DFT results

amorphous-phase InGaZnO4, O atom (bonded to 1 In, 1 Ga and 2 Zn; 3.05 Å from the defect) at an O vacancy (charge +2; the missing O was bonded to 2 Ga and 1 Zn; nearest metals Ga at 2.3 Å, Zn at 2.6 Å, Ga at 3.0 Å, Ga at 3.4 Å and Zn at 3.4 Å)
functional: HSE06 on r2SCAN geometries
remark: such values missed their lab check; a learned potential made the glass
C_Q (e²qQ/h) of ¹⁷O: -1.39 MHz

bond scission of adsorbed CH3C(O)NCH2 that gives CH3C(O)NCH* and H* on ruthenium (0001)
functional: rev-vdW-DF2
remark: not checked against measurements
reaction energy at infinite separation of the adsorbed species: -0.03 eV

amorphous SiO2 with 4.1 OH/nm², reaction OH* + benzotriazole → C6H4N3* + H2O, supercell area 1.45 nm², p_gas = 10 Pa
functional: transition-state theory on ωB97M-V//r2SCAN+rVV10
remark: r2SCAN+rVV10 missed its lab check on sticking probabilities; one patch of a glass that a learned potential made; the slab has a lower form
Arrhenius activation energy of the reaction from the adsorbed state at 250 °C: 1.41 eV
decadic logarithm of the rate coefficient in s⁻¹ for reaction out of the adsorbed state at 250 °C: -1.0
decadic logarithm of the reverse reaction rate constant, k in s⁻¹, at 250 °C: 8.0
log10 γ (γ = reaction probability per collision) at 250 °C: -6.9

B2 nickel monoaluminide, r2SCAN-optimized geometry
functional: PBEsol + Boltzmann transport with a constant relaxation time
remark: the same calculation in r2SCAN missed its lab check on Hall coefficients for a constant mean free path
295 K ordinary Hall coeff. (low field, − for electrons, + for holes): 0.397 ×10⁻¹⁰ m³/C

freestanding (111)-oriented cubic Fm-3m HfO2 thin film with a thickness of 3 cation layers, unpassivated, symmetry enforced
functional: HSE06 on r2SCAN+rVV10 geometries
remark: not checked against measurements; keeps its phase only while its symmetry is held; the k-mesh can miss a band edge
IP (average of both sides): 7.89 eV
χ (mean of both faces): 2.11 eV
calculated energy gap (counting any surface states): 5.78 eV

aqueous cleavage of the Si-Si bond of SiH2-SiH2 in the ring SiH2(SiH2)3 (a cluster model of amorphous silicon) by F⁻, 1 M etchant, 3 more waters treated explicitly, associative channel
functional: DLPNO-CCSD(T)/CBS//B3LYP-D4 plus ωB97M-V/SMD solvation
remark: this method missed its lab check
G_rel of the 4th TS (H transfer, 25 °C, zero at separated reactants): 60.3 kJ/mol
relative free energy of the product complex (PC) at 25 °C, with the sum of the isolated reactants set to zero: -68.3 kJ/mol

bare Si(100), with buckled dimers (p(2×2)), surface Si atom (bonded to 3 Si, and to C of the adsorbate; 0.3 Å below the adsorbate-free surface's top heavy atom; one of 2 alike) beside intact adsorbed benzotriazole, coverage 0.85 per nm²
functional: r2SCAN+rVV10
minimum bond distance r_min(Si–Si): 2.35 Å
maximum bond distance r_max(Si–Si): 2.43 Å
interatomic distance of the Si-C bond (substrate to adsorbate): 2.04 Å

α-Al2O3 (0001) (hydroxylated, bridging OH: 15.3 nm⁻²), C atom (bonded to 3 H and Ga) of intact adsorbed GaMe, adsorbate coverage of 0.73 per nm²
functional: r2SCAN+rVV10
shortest C–H bond length: 1.09 Å
longest C-H bond distance: 1.10 Å
interatomic distance between bonded C and Ga atoms: 2.04 Å
z coordinate relative to the highest non-hydrogen atom of the slab without adsorbate: 2.8 Å

tetragonal molybdenum disilicide, Sc atom occupying a Mo lattice site (ScMo)
functional: RPBE
remark: not checked against measurements
relaxation volume: 7.2 Å^3
strain derivative of the formation energy under tensile biaxial strain in the (001) plane: -88 meV/%
∂E_form/∂ε for [100] uniaxial loading with free lateral relaxation, tensile strain positive: -33 meV/%

bond scission of adsorbed CH3N(CH2)CH2 that gives CH3N(CH)CH2* and H* on molybdenum (110)
functional: harmonic transition-state theory on optB88-vdW//rev-vdW-DF2
remark: the same calculation in rev-vdW-DF2 missed its lab check on barriers
log10 of the forward rate constant in s⁻¹ at 200 °C: 7.5
log10 of the forward rate constant in s⁻¹ at 300 °C: 8.5
log10 of the forward rate constant in s⁻¹ at 400 °C: 9.2
log₁₀(k_−1/s⁻¹), reverse step, per site with θ = 1 for each reacting adsorbate, T = 300 °C: 4.3

gas-phase dissociative electron attachment e⁻ + GeEt3Cl → GeEt3 + Cl⁻
functional: PBE0-D3(BJ)//ωB97X-D3(BJ)
remark: not checked against measurements
thermodynamic energy threshold E_thr at 0 K: 0.96 eV

[Hf(C2H3O2)(OH)(H2O)4]²⁺(aq), pentagonal bipyramidal, singlet, ligand bound by 2 carboxyl O; ligand, in any protonation state: acetate
functional: B3LYP-D4/C-PCM with no outer waters
highest vibrational wavenumber in the harmonic approximation: 3895 cm^-1

reaction MoF5(OH)(g) + e⁻ → MoF4(OH)⁺(g) + F(g) + 2e⁻
functional: ωB97M-V//ωB97X-D3(BJ)
remark: not checked against measurements; a structure keeps a stray imaginary mode
thermodynamic energy threshold E_thr at 0 K: 12.99 eV

dissociation of gaseous TiF(OH)2 into TiF(OH) and OH
functional: ωB97M-V//ωB97X-D3(BJ)
remark: not checked against measurements
dissociation energy at 0 K: 5.11 eV

pristine RuAl (110) facet, C atom (in C2H7NSi; bonded to 3 H and N; one of 2 alike) of reacted SiH3(NMe2) (split into C2H7NSi (on Al and Ru) and 2 × H (on Ru)), adsorbate coverage of 1.00 per nm²
functional: r2SCAN on r2SCAN+rVV10 geometries
remark: other products may be lower
ground-state partial charge on C from Bader analysis: 0.32 e
q_Bader(C) with the core hole (hole charge included): -0.81 e
ΔN_Bader of the adsorbate (core-hole state minus ground state, overestimates charge transfer): 0.54

otherwise H-covered Ge(110), band of the twist of SiH2 bonded to C and Ge (mixed with the rock of CH3 bonded to Si; one mode per cell) at the reacting site after the step SiH3CH3(g) → SiH2CH3* + H* (at two bonded surface atoms (bare Ge and bare Ge)), 1.4 nm² cell
functional: r2SCAN+rVV10
remark: not checked against measurements; this method's intensities are noisy on Si and Ge, and weak ones by twofold or more; the product may have lower forms
per-cell infrared absorption intensity for light polarized normal to the surface: 0.8 km/mol